Calculated properties

Q: What does r²SCAN give for a Ru substitutional on Hf (Ru_Hf) in m-HfO₂ (net spin 0 μB at charge -2 and 1 μB at charge -3) (remark: one charge is never the lowest (negative U))?
A: The ΔQ (-2/-3) is 12.96 amu^½ Å and the largest atomic displacement between the -2 and -3 charge states is 1.20 Å.